Calculated properties

When unstrained TaSe2 (phase not stated) is measured, the band gap is 0 eV (a metal, no gap). According to HSE06+D3(BJ), 6R-TaSe2 (R3m) (-1% biaxial strain in the (0001) plane) has a theoretical energy band gap of 0.00 eV.
According to DFT (LDA), CaNiO2 (P4/mmm) (at 8 GPa) has a DOS near EF (about ±0.2 eV) of 0.660 states/eV per atom.